{"formula": "WPaRb2O6", "sg": "Fm-3m", "xc": "DFT (r2SCAN)", "bare intraband plasma frequency ħω_p [eV]": 1.72, "lowest volume plasmon energy E_p [eV]": 0.79, "width of the transparent region above the plasmon frequency [eV]": 0.00, "opaque-surface solar absorptance α_sol [%]": 82, "light transmittance τ_v of a 10 nm layer [%]": 91, "average interband contribution to Im(ε) in the 800–2500 nm range": 3.3}
{"formula": "YMg2Pd4Sn", "sg": "R-3m", "xc": "DFT (r2SCAN)", "bare intraband plasma frequency ħω_p [eV]": 4.64, "lowest principal unscreened plasma frequency [eV]": 3.74, "lowest volume plasmon energy E_p [eV]": 12.84, "−ε′/ε″ (633 nm)": 0.67, "opaque-surface solar absorptance α_sol [%]": 38, "light transmittance τ_v of a 10 nm layer [%]": 38}
{"formula": "Au4Hf", "sg": "I4/m", "xc": "DFT (r2SCAN)", "bare intraband plasma frequency ħω_p [eV]": 3.79, "lowest principal unscreened plasma frequency [eV]": 3.61, "lowest volume plasmon energy E_p [eV]": 11.89, "−ε′/ε″ (633 nm)": 0.11, "opaque-surface solar absorptance α_sol [%]": 44, "light transmittance τ_v of a 10 nm layer [%]": 20}
{"formula": "Y2Au6Zn", "sg": "P-3m1", "xc": "DFT (r2SCAN)", "bare intraband plasma frequency ħω_p [eV]": 5.15, "lowest principal unscreened plasma frequency [eV]": 4.91, "lowest volume plasmon energy E_p [eV]": 11.17, "−ε′/ε″ (633 nm)": 1.1, "opaque-surface solar absorptance α_sol [%]": 29, "light transmittance τ_v of a 10 nm layer [%]": 33}
{"formula": "Zn3Rh2Sr", "sg": "P6/mmm", "xc": "DFT (r2SCAN)", "bare intraband plasma frequency ħω_p [eV]": 3.01, "lowest principal unscreened plasma frequency [eV]": 2.60, "lowest volume plasmon energy E_p [eV]": 6.08, "−ε′/ε″ (633 nm)": 0.16, "opaque-surface solar absorptance α_sol [%]": 45, "light transmittance τ_v of a 10 nm layer [%]": 35}
{"formula": "In3PdSr2", "sg": "P63/mmc", "xc": "DFT (r2SCAN)", "bare intraband plasma frequency ħω_p [eV]": 3.92, "lowest principal unscreened plasma frequency [eV]": 3.35, "lowest volume plasmon energy E_p [eV]": 11.13, "−ε′/ε″ (633 nm)": 0.51, "opaque-surface solar absorptance α_sol [%]": 38, "light transmittance τ_v of a 10 nm layer [%]": 35}
{"formula": "InRh2Si", "sg": "Pmmn", "xc": "DFT (r2SCAN)", "bare intraband plasma frequency ħω_p [eV]": 4.70, "lowest principal unscreened plasma frequency [eV]": 3.59, "lowest volume plasmon energy E_p [eV]": 17.76, "−ε′/ε″ (633 nm)": 0.07, "opaque-surface solar absorptance α_sol [%]": 43, "light transmittance τ_v of a 10 nm layer [%]": 33}
{"formula": "WTi5", "sg": "P-62m", "xc": "DFT (r2SCAN)", "bare intraband plasma frequency ħω_p [eV]": 3.25, "lowest principal unscreened plasma frequency [eV]": 3.09, "lowest volume plasmon energy E_p [eV]": 9.58, "−ε′/ε″ (633 nm)": 0.19, "opaque-surface solar absorptance α_sol [%]": 39, "light transmittance τ_v of a 10 nm layer [%]": 19}
{"formula": "Ag5S", "sg": "Cmmm", "xc": "DFT (r2SCAN)", "bare intraband plasma frequency ħω_p [eV]": 4.84, "lowest principal unscreened plasma frequency [eV]": 4.29, "lowest volume plasmon energy E_p [eV]": 11.02, "opaque-surface solar absorptance α_sol [%]": 47, "light transmittance τ_v of a 10 nm layer [%]": 29, "spectral width of the indefinite-permittivity range [eV]": 0.00}
{"formula": "SnZnIrCa", "sg": "C2/m", "xc": "DFT (r2SCAN)", "bare intraband plasma frequency ħω_p [eV]": 4.42, "lowest principal unscreened plasma frequency [eV]": 2.72, "lowest volume plasmon energy E_p [eV]": 13.43, "−ε′/ε″ (633 nm)": 0.47, "opaque-surface solar absorptance α_sol [%]": 42, "light transmittance τ_v of a 10 nm layer [%]": 38}
{"formula": "Au4YCa2Ba", "sg": "R-3m", "xc": "DFT (r2SCAN)", "bare intraband plasma frequency ħω_p [eV]": 4.02, "lowest principal unscreened plasma frequency [eV]": 2.72, "lowest volume plasmon energy E_p [eV]": 10.58, "−ε′/ε″ (633 nm)": 0.49, "opaque-surface solar absorptance α_sol [%]": 38, "light transmittance τ_v of a 10 nm layer [%]": 48}
{"formula": "Mo8WNb2", "sg": "C2/m", "xc": "DFT (r2SCAN)", "bare intraband plasma frequency ħω_p [eV]": 7.02, "lowest principal unscreened plasma frequency [eV]": 6.64, "lowest volume plasmon energy E_p [eV]": 11.05, "−ε′/ε″ (633 nm)": 0.06, "opaque-surface solar absorptance α_sol [%]": 34, "light transmittance τ_v of a 10 nm layer [%]": 14}